Compound; Space group; Theory; Remark; Enthalpy of mixing ΔH_mix from the I41/amd end members NaLuO₂ and NaLuS₂ [meV/atom]
LuNaOS; Fdd2, no. 43; optB88-vdW; doubtful: it includes the strain energy of another functional's geometry; 189.9